DFT results

With HSE06+D3, we obtain for MgThN2 (R-3m) a magnetization M of 0.0 μB/atom. Calculations on the Nb-Cu-Ga compound NbCuGa (Amm2, orthorhombic) with r2SCAN yield a ΔE_f of -0.3 eV/atom. With HSE06, we obtain for the sodium cadmium sulfide Na4CdS3 (Imm2, orthorhombic) a magnetization M of 0.0 μB/atom. With PBE, we obtain for the Cs-Hg-Bi compound CsHgBi (I-4m2, tetragonal) (non-spin-polarized) a density of 5.23 g/cm^3 and a cohesive energy of the solid of 1.40 eV/atom. With G0W0@HSE06, we obtain for ScAl2CON (R-3m, rhombohedral) a lowest direct HSE06+G0W0 bandgap of 2.81 eV and a smallest vertical gap relative to the band gap E_g, both from HSE06-based G₀W₀ of 1.17 eV. Calculations on NiMnO3 (P6322) with r2SCAN yield a V/N of 10 Å3/atom. Calculations on the scandium indium sulfide ScInS2 (R-3m, rhombohedral) with r2SCAN yield a calculated E_g (direct) of 1.53 eV. Calculations on the Sr-Pd-Pb compound SrPdPb (Pnma, orthorhombic) with PBE yield a V/N of 27 Å3/atom. With PBE, we obtain for LaPdHTe (P3m1, trigonal) a calculated E_g (direct) of 0.55 eV. Calculations on Na2(BF4)F (I-42m) with r2SCAN yield a V/N of 13 Å3/atom. With r2SCAN+U, we obtain for FeMoO(PO4) (Imma, orthorhombic) a ΔE_f of -2.1 eV/atom. With PBEsol, we obtain for LaEuO2Se (I4mm, tetragonal) a calculated Hubbard-I energy gap, not counting the 4f levels of 2.2 eV. Calculations on ScTiTe2 (P-3m1) with PBEsol yield a density of 6.47 g/cm^3 and a DOS(E_F) of 0.97 per eV per atom. With r2SCAN+U, we obtain for the potassium manganese iridium oxide K2MnIrO6 (Fm-3m, cubic) a calculated band gap of 0.0 eV. Calculations on the Sc-Al compound Sc2Al7 (C2/m, monoclinic) with PBE yield a density of 2.84 g/cm^3, a cohesive energy of the solid of 3.87 eV/atom and a DOS(E_F) of 0.26 per eV per atom. With PBE, we obtain for ScPtSn (P-62c) a magnetization M of 0.0 μB/atom. With r2SCAN, we obtain for the hafnium titanium chromium germanide HfTi2Cr3Ge3 (P21/c, monoclinic) a V/N of 16 Å3/atom. With r2SCAN, we obtain for the Fe-Zn-Ga-Al compound Fe2ZnGaAl4 (Cmmm, orthorhombic) a ΔE_f of -0.1 eV/atom. Calculations on the sodium palladium bromide Na2PdBr5 (P-1, triclinic) with HSE06 yield a calculated E_g (direct) of 1.01 eV. Calculations on the potassium gold antimonide K2AuSb (Cmcm, orthorhombic) with r2SCAN yield a density of 4.86 g/cm^3, an energy above the convex hull of competing phases of -42 meV atom⁻¹ and a cohesive energy of the solid of 2.54 eV/atom. Calculations on the holmium niobium ruthenium germanide HoNbRu4Ge2 (I41/amd, tetragonal) with PBE yield a ΔE_f of -0.4 eV/atom. Calculations on the rubidium scandium chloride RbScCl3 (Pnma, orthorhombic) with r2SCAN yield a V/N of 27 Å3/atom. With r2SCAN, we obtain for LiB4F13 (P1, triclinic) a ΔE_f of -3.0 eV/atom. Calculations on SrAlSiH (P3m1) with diffusion Monte Carlo on cohesion (with LDA's fixed nodes) yield a diffusion Monte Carlo cohesive energy of 3.52 eV/atom.